An In atom (bonded to 5 O; to 4 O without the defect; 3.75 Å from the defect) at an O vacancy holding one H (charge -1; as H on metal; the missing O was bonded to 1 In, 1 Ga and 1 Zn; nearest metals Zn at 1.6 Å, Ga at 2.1 Å, In at 2.7 Å, In at 3.6 Å and In at 3.7 Å) in low-density a-InGaZnO4 (ρ = 5.24 g/cm³) was studied in r²SCAN (remark: not checked against measurements; a learned potential made the glass; metals trap two of the electrons, and in HSE06 such forms are almost never as stable as charge +1; includes a lasting rearrangement of the glass; without the cell's charged background, about 0.2 eV higher per unit of positive charge; with the core hole its sign may differ), where its initial-state In 1s binding-energy shift (relative to its element's mean in the defect-free film) equals -0.32 eV and its initial-state In 1s binding-energy shift (relative to the same atom without the defect) equals -0.47 eV.